Calculated properties

optB86b-vdW gives Ba4AsBrCl4 (Cm, no. 8) (remark: doubtful: it includes the strain energy of another functional's geometry) a formation energy per atom of -2.35 eV atom⁻¹.

DFT-LDA gives germanium(II) bromide (P212121, no. 19) (remark: without LO-TO splitting) a top zone-centre optical mode of 181 cm-1.

DFT-LDA predicts that Sc3GeO (Pm-3m) has a formation energy per atom of -1.78 eV atom⁻¹.

HSE06 hybrid DFT predicts that ordered Mg0.25Zn0.75Se (P-43m, no. 215) has an effective mass of electrons of 0.15 m_0.

HSE06 hybrid DFT gives BAl3P3As (Pmm2, no. 25) a theoretical bandgap energy of 1.56 eV.

r2SCAN meta-GGA gives Zn3SiAl (P63mc) (on the lattice of Zn3GaAl) (remark: doubtful: the k-mesh, or the interpolation on it, may be too coarse) an electronic density of states near the Fermi level (within about 0.2 eV) of 0.265 states/eV per atom.

WC gives Al2GaB6 (R-3m, no. 166) a formation energy per atom of 0.09 eV atom⁻¹.

SevenNet-0+D3(BJ) (machine-learned potential) predicts that InAlO3 (R3m, no. 160) ((11-20) plane strained biaxially by -3.6%) has an E(ε) − E(0) of 24.29 meV atom⁻¹ and an average in-plane stress (σxx + σyy)/2 (tensile > 0) of -9.592 GPa.

DFT (PBEsol) predicts that MgCd2Sb2 (P-3m1, no. 164) has an electronic density of states near the Fermi level (within about 0.2 eV) of 0.229 states/eV per atom.

DFT-LDA gives bismuth orthoniobate (C2/c, no. 15) a hole effective mass (harmonic mean over directions) of 0.711 m_0.

PET-OMAD-S (machine-learned potential) gives ordered Hg0.4Zn0.6S0.6Te0.4 (R3m, no. 160) a lowest optical-branch frequency at the BZ center (negative for an imaginary mode) of 20.76 cm-1.

HSE06 hybrid DFT predicts that ordered Sn0.5Si0.5O2 (Pnc2, no. 30) has a formation energy per atom of -2.07 eV atom⁻¹.